With ωB97M-V//PBE0-D3(BJ), we obtain for the gas-phase reaction Si(nPr)(OMe)3 + H2O → Si(nPr)(OH)(OMe)2 + MeOH (remark: not checked against measurements) a reaction enthalpy at 298 K of 1.4 kJ/mol, a Gibbs energy of reaction at 298 K and 1 bar of -3 kJ/mol, a Gibbs energy of reaction at 500 K and 1 bar of -8 kJ/mol and a Gibbs energy of reaction at 700 K and 1 bar of -13 kJ/mol.

With HSE06-D3(BJ)//r2SCAN+rVV10, we obtain for bis(ethylbenzene)molybdenum adsorbed on a full inhibitor layer of butylphosphonic acid (bound by BuPO3H2 + OH* → PC4H10O3* + H2O; 5.4 per nm²), less one molecule per cell, on amorphous Al2O3 surface with an OH density of 7.2 nm⁻² (simulation cell cross-section 1.11 nm²) (remark: not checked against measurements; crowded by its periodic images; one patch of a glass that a learned potential made; the reference layer relaxed to a lower form; the slab has a lower form) a molecular adsorption energy (negative if bound) of -0.93 eV.

Calculations on the second transition state in the aqueous cleavage of the Si-O bond of Si(OH)2-O in the ring Si(OH)2O(Si(OH)2O) (a cluster model of strained SiO2) by H3PO4 (3 further explicit waters, etchant at 1 mol/L, associative path; at this point: H transfer) with B3LYP-D4/C-PCM yield a Si-O distance (bond to the leaving group) of 1.869 Å and a magnitude of the imaginary frequency of 454 cm-1.

With ωB97X-D3(BJ), we obtain for an intermediate in the gas-phase ligand-exchange reaction Ga(CH3)3 + AlH3 → GaH(CH3)2 + AlH2(CH3) (singlet state, after bond formation but before bond cleavage) a Ga-C distance (bond that the reaction breaks) of 2.23 Å, a Ga-C Mayer bond order (bond that the reaction breaks) of 0.47, a Al-H distance (bond that the reaction breaks) of 1.73 Å, a Al-H Mayer bond order (bond that the reaction breaks) of 0.47, a Ga-H distance (bond that the reaction forms) of 1.74 Å and a Ga-H Mayer bond order (bond that the reaction forms) of 0.44.

Calculations on Pca2₁ HfO2 with 3.12% Mg on cation sites, compensated by vacancies on 1.56% of O sites (biaxially strained (-2%) (111) film, single Hf31MgO63 SQS, coherent polarization reversal through the tetragonal structure) with r2SCAN+rVV10 (remark: not checked against measurements) yield a switching barrier of 59.9 meV per formula unit, an energy of the reversed state relative to the start, with the dopants left in place of 12.4 meV per formula unit, a spontaneous polarization (half the charge switched along c) of 53.1 μC/cm² and a spontaneous polarization (normal to the film) of 31.7 μC/cm².

With PBE0-D3(BJ)//ωB97X-D3(BJ), we obtain for the gas-phase dissociative electron attachment e⁻ + GaH2(OiPr) → GaH(OiPr) + H⁻ (remark: not checked against measurements) a thermochemical threshold energy at 0 K of 2.63 eV.

With B2GP-PLYP-D3(BJ)//ωB97X-D3(BJ), we obtain for electron-induced dipolar dissociation (DD) of an isolated Fe(OH) molecule into Fe⁺ and [OH]⁻ (remark: not checked against measurements; a ground state's spin is unsure) a thermochemical threshold energy at 0 K of 9.39 eV.

Calculations on a Zn atom (bonded to 4 O; 2.73 Å from the defect) at interstitial H (charge -1; as a hydroxyl; nearest metals Zn at 2.6 Å, Zn at 2.6 Å, Zn at 2.6 Å, Zn at 2.7 Å and Zn at 2.7 Å) in amorphous GaZnO_x (Ga/Zn = 2/1) with r2SCAN (remark: such values missed their lab check; a learned potential made the glass; metals trap two of the electrons, and in HSE06 such forms are almost never as stable as charge +1; includes a lasting rearrangement of the glass) yield a quadrupole coupling C_Q of ⁶⁷Zn of 30.4 MHz and a field-gradient asymmetry η of 0.30.

Calculations on the third transition state for Ge–O bond cleavage in Ge(OH)2F-OGe(OH)3 (GeO2 cluster model) by HF in water (3 further explicit waters, etchant at 1 mol/L, associative path; at this point: Ge-O forms) with ωB97M-V/SMD//B3LYP-D4 yield a Ge-O Wiberg bond order (bond to the leaving group) of 0.70, an intrinsic atomic orbital charge on the central Ge of 1.80 e, an intrinsic atomic orbital charge on the leaving O of -0.93 e and a Ge-O Wiberg bond order (forming bond) of 0.10.

With PBEsol, we obtain for the band of the scissor of OH2 bonded to Al (the higher in wavenumber of 2 such; one mode per cell) on AlN(0001), with OH on three in four of the top Al atoms and H2O on the rest (1.0 nm² cell) (remark: not checked against measurements; the slab has an unscreened polarization field) an infrared intensity (per cell, field normal to the surface) of 11 km/mol.

With ωB97M-V//ωB97X-D3(BJ), we obtain for the polar dissociation of an isolated CF3CHF molecule by electron impact to isomerized CF3CH⁺ and F⁻ (parent molecule: 1,2,2,2-tetrafluoroethyl radical) (remark: not checked against measurements) a thermochemical threshold energy at 0 K of 9.38 eV.

With r2SCAN on HSE06 geometries, we obtain for interstitial Fe in wurtzite GaN (space group P63mc) (charge +2, spin 2, about Cs symmetry, nucleus: Ga with 4 N at 1.93 to 1.99 Å, 3.91 Å from the atom with the most spin) a quadrupole coupling eQVzz/h of ⁶⁹Ga of 19.0 MHz and a net spin on the atom (in its Voronoi cell) of 0.017 electrons.